[RPBE] Cr2PCl (R3m, no. 160) (remark: doubtful: it includes the strain energy of another functional's geometry): formation energy = -0.02 eV/atom
[rSCAN] Ti2PdNiSi4 (Pm, no. 6) (remark: doubtful: it includes the strain energy of another functional's geometry): formation energy = -0.42 eV/atom
[WC] RuPbGeTaO6 (F-43m, no. 216): formation energy = -1.63 eV/atom
[DFT (r2SCAN)] In2Al3BN6 (Cm) (remark: doubtful: it includes the strain energy of another functional's geometry): formation energy = -0.76 eV/atom
[DFT (LDA)] rock-salt vanadium mononitride (Fm-3m, no. 225): formation energy = -1.42 eV/atom; vs measured: formation enthalpy = -217.2 kJ/mol (298 K)
[MACE-MPA-0 (machine-learned potential)] SrCdO2 (P4/mmm, no. 123): formation energy = -1.98 eV/atom
[WC] HFeSe2 (Pnnm, no. 58) (remark: doubtful): formation energy = -0.13 eV/atom
[vdW-DF-cx] La2MnVO6 (P4/mmm, no. 123) (remark: doubtful: it includes the strain energy of another functional's geometry): formation energy = -3.03 eV/atom
[DFT (LDA)] ordered W0.25Mo0.75Se3 (Pm, no. 6) (remark: doubtful: it includes the strain energy of another functional's geometry): formation energy = 0.01 eV/atom
[r²SCAN+D3(BJ)] ScNbS4 (I-4, no. 82): formation energy = -1.33 eV/atom
[PBE+U] CaPrMn2O6 (Pmn21, no. 31): formation energy = -2.75 eV/atom
[DFT (r2SCAN)] K2BiAsSnS6 (P3): formation energy = -0.74 eV/atom
[revPBE] SrVBi2 (I4/mmm) (remark: doubtful: it includes the strain energy of another functional's geometry): formation energy = -0.27 eV/atom
[DFT (r2SCAN)] TiW2CN2 (P-6m2, no. 187): formation energy = -0.87 eV/atom
[DFT-PBEsol] Sc2YN3 (P-3m1, no. 164): formation energy = -1.98 eV/atom
[DFT-PBEsol] ordered MgI0.25Br1.75 (Cm, no. 8): formation energy = -1.55 eV/atom
[DFT-PBE] Sr2HfNbO6 (P4/mmm): formation energy = -3.04 eV/atom
[DFT-PBEsol] TiWGa6 (C2/m, no. 12) (remark: doubtful: it includes the strain energy of another functional's geometry): formation energy = -0.21 eV/atom
[DFT-PBE] TmCo4Sn8 (I4/mmm): formation energy = 0.10 eV/atom
[PBE+U] EuIr2Ga2 (P4/nmm): formation energy = -0.57 eV/atom
[vdW-DF-cx] ZrTiGe2 (P-6m2), started as P-6m2: formation energy = -0.64 eV/atom
[DFT (r2SCAN)] CsKO (F-43m, no. 216) (remark: doubtful: it includes the strain energy of another functional's geometry): formation energy = -1.04 eV/atom
[MACE-MPA-0+D3(BJ) (machine-learned potential)] Zr3GeO8 (Cmmm, no. 65): formation energy = -3.06 eV/atom
[DFT-PBE] TaNbP2 (Imm2): formation energy = -0.98 eV/atom
[PBE+D3(BJ)] Mo2S3Te (P3m1): formation energy = -0.79 eV/atom
[PET-MAD-S 1.6+D3(BJ) (machine-learned potential)] tin(IV) sulfide (Fd-3m, no. 227): formation energy = -0.60 eV/atom; vs measured: SnS2 (P-3m1): formation enthalpy = -154 kJ/mol (298 K)
[PET-MAD-S 1.6 (machine-learned potential)] HfMoC (P31m): formation energy = -0.55 eV/atom
[rVV10] Ge3Si7 (R3m) (remark: doubtful: it includes the strain energy of another functional's geometry): formation energy = 0.03 eV/atom
[DFT (LDA)] MgZnSe2 (P3m1): formation energy = -0.90 eV/atom
[DFT-PBE] Rb3NbSe4 (I-42m, no. 121): formation energy = -1.06 eV/atom
[DFT-PBE] Zr6PdZn (Pm-3, no. 200) (remark: doubtful: it includes the strain energy of another functional's geometry): formation energy = -0.20 eV/atom
[rVV10] SnZrS2Te2 (P-6m2, no. 187): formation energy = -0.45 eV/atom